Computed values

SrIn6Ga2 (P4/mmm)
functional: r2SCAN
mean Bader charge (Sr): 1.38 e
mean Bader charge (In): -0.04 e
mean Bader charge (Ga): -0.58 e

Li₄MnBr₆F (F-43m)
functional: r2SCAN+U+rVV10
volume: 25.1 Å³/atom

BaPtSb (P6₃/mmc)
functional: r2SCAN+rVV10
volume: 29.4 Å³/atom

SrPb₂Br₆·5H₂O (C2/c)
functional: r2SCAN
formation energy: -1.24 eV/atom

Cu₂PS₃ (Imm2)
functional: r2SCAN
shear modulus: 35.5 GPa
Young's modulus: 92.6 GPa
Poisson ratio: 0.30
density: 4.06 g/cm³
hydrostatic bulk modulus: 77.8 GPa
universal anisotropy index: 1.1

Ba₃Mg₇Ga₄ (C2/m)
functional: r2SCAN
unscreened plasma energy of free electrons: 2.78 eV
least unscreened plasma energy over polarisations: 2.35 eV
lowest plasmon: 10.94 eV
plasmonic quality −ε1/ε2 at 633 nm: 0.35
sunlight absorbed by an opaque piece: 39 %
daylight through a 10 nm film: 28 %

KBr₄ (P-1)
functional: HSE06
calculated least direct gap: 2.73 eV
calculated band gap with spin-orbit coupling: 2.62 eV

antiperovskite Pr₃AlC
functional: r2SCAN
remark: metallic, and in good metals electrons carry most of the heat
bulk over shear modulus: 1.44
longitudinal sound speed: 4.71 km/s
transverse sound speed: 2.83 km/s
mean sound speed: 3.13 km/s
Debye temperature: 309 K
minimum lattice thermal conductivity: 0.64 W/(m K)

La2MgRu2 (C2/c)
functional: r2SCAN
field gradient Vzz (La): 19.0 ×10²¹ V/m²
field gradient's asymmetry (La): 0.17
quadrupole coupling size (La): 94.6 MHz
highest NQR line (La): 20.2 MHz
field gradient Vzz (Mg): -2.11 ×10²¹ V/m²
field gradient's asymmetry (Mg): 0.88

Hf2MnRu (P4/mmm)
functional: r2SCAN
site moments (Hf): -0.30 μB
site moments (Mn): 2.97 μB

Mg₅HfIn₆ (Immm)
functional: r2SCAN
reflectance (450 nm): 69 %
reflectance (550 nm): 69 %
reflectance (633 nm): 70 %
reflectance (650 nm): 70 %

Mg₄PdAg₃ (P4/mmm)
functional: r2SCAN
states at the Fermi level: 0.28 per eV per atom